First-principles data

According to HSE06 ΔSCF on r²SCAN geometries, Na incorporated on the Mg sublattice neighboring F incorporated on the O sublattice in rock-salt magnesium oxide (charge 0, atom: Na with 5 O at 2.19 to 2.21 Å and 1 F at 2.22 Å, part of the defect) (remark: such values missed their lab check, which had only other elements) has a Na 1s core-level shift with respect to Na_Mg in the -1 charge state of 0.86 eV.